1. monoclinic B2 La4 N3 O2 (Cm, No. 8): PBEsol formation energy -1.9 eV/atom
2. orthorhombic Cr1 Ru3(100) surface (Pmmn, No. 59), film 8.4 angstroms in thickness: HSE06 calculated band gap 0.0 eV
3. tetragonal Ir1 Pt8(110) surface (I4/mmm, No. 139), film 17.6 angstroms in thickness: r2SCAN+SOC (remark: doubtful: it includes the strain energy of another functional's geometry) surface energy 2.0 J/m2
4. SnSiBi2Te6 (P31m): HSE06 (remark: doubtful: it includes the strain energy of another functional's geometry) energy of mixing from SnBiTe3 and SiBiTe3 in the P-31m structure 9.009 meV/atom